Simulation summary

DFT (PBEsol) gives the (11-20) NdAlH₆ surface in R-3m (6.3 Å thick film) an electron affinity (EA) of 4.51 eV.
r2SCAN meta-GGA gives V_{Li}⁰ in LiSr₂AgO₄ in P4/mmm (periodic cell with 32 atoms) a mean radial displacement of the defect's first coordination shell (positive outward) of 0.046 Å and a maximum atomic displacement in the host lattice of 0.053 Å.
DFT (PBEsol) predicts that Au_{Rh} in TiTaNbRh in P4mm (12.5% Au doping) has a DOS near E_F (about ±0.4 eV) of 0.816 states/eV per atom.
r2SCAN+rVV10 predicts that a neutral Mo vacancy (site 2 of 2) in TiMo2Se2Te4 in P3m1 (36-atom cell) (remark: doubtful: the moment doesn't fit the electron count, so bands are partly filled on this k-mesh) has a calculated HOMO-LUMO gap of 0.000 eV.
DFT (PBEsol) gives Sc₆WSi₇ in C2 (dopant pair: middle) a defect pairing energy (negative when pairing is favourable) of 0.055 eV.
BEEF-vdW gives V_{Ir}⁰ (site 3 of 3) in Ca₂Ir₄ZnGe₃ in P-4m2 (relative to the pure elements, supercell of 30 atoms) (remark: doubtful: it includes the strain energy of another functional's geometry) an energy of formation of 0.55 eV.
r2SCAN meta-GGA gives the (0 1 0) Ce₂Ni₂Sn surface in Immm (5.8 Å thick film) (remark: doubtful) a WF of 4.03 eV.
HISS predicts that the (0 0 1) ZrNiSi₂ surface in Cmcm (3.8 Å thick film) has a calculated bandgap energy of 0.00 eV.
r2SCAN meta-GGA predicts that Au_{Pt} in SrMgHfPt₂ in I-4m2 (1 out of 10) has a cell length a of 4.381 Å, a lattice parameter c of 11.81 Å, a mean dopant-site bond length (CN = 5) of 2.778 Å and a ΔV_atom/V_atom of 0.845 %.
r2SCAN+rVV10 predicts that the (001) surface of Nb3Al2C in P4132 (7.1 Å film) has a surface energy γ of 2.98 J/m².
r2SCAN meta-GGA gives Mg₅Pd in P4/mmm a heat of formation of -0.25 eV atom⁻¹.
r2SCAN meta-GGA gives Li₃PSe₄ (lithium tetraselenophosphate) in Pmn2₁ an incompressibility of 28 GPa.